Compound	Space group	Case	Theory	Remark	Result
vapor-phase ligand metathesis of ReCl5 with BH3 giving ReHCl4 and BH2Cl	-	-	r²SCAN-D4//ωB97X-D3(BJ) (ωB97X-V for some structures)	not checked against measurements; strong spin-orbit coupling is left out	TS enthalpy at 298 K vs. separated reactants (triplet path, step 2 of 2) -36.4 kJ mol⁻¹
3C-silicon carbide	F-43m	manganese dopant on a silicon site, 3C polytype, charge +1, spin 1, about Td symmetry, nucleus: Si with 4 C at 1.88 to 1.89 Å, 5.35 Å from the atom with the most spin, mean of 12 alike	r²SCAN on HSE06 geometries	may be spin-contaminated; the isotropic part lacks core polarization	isotropic ²⁹Si hyperfine parameter A_iso -0.37 MHz; axial spin-dipolar term b of the ²⁹Si A-tensor (A∥ = a_iso + 2b) -0.12 MHz
aqueous oxidation of the Si-H bond of Si-H on the dimer of a nine-atom cage cut from Si(100) and capped with H (a cluster model of silicon) by peracetic acid with HF	-	3 further explicit waters, etchant at 1 mol/L, its parts already together, one-step oxidation	r²SCAN-D4/SMD//B3LYP-D4	this method missed its lab check	ΔGRC relative to isolated reactants (T = 25 °C) 23.3 kJ mol⁻¹; ΔG‡ vs separated reactants (Si–O and H–O formation, Si–H and O–O cleavage, transfer of 4 H, 25 °C) 81.4 kJ mol⁻¹; free energy of the product complex with respect to the isolated reactants at 25 °C -379.3 kJ mol⁻¹
cobalt monosilicide (CoSi)	P213	randomly distributed N interstitials, 6.2 per 100 lattice sites, begun with parallel moments	DFT (PBEsol)	-	ρ 6.58 g/cm^3; volume dilatation referred to a perfect lattice of as many sites (uncertain by no less than 0.5 percentage points) 6.1 %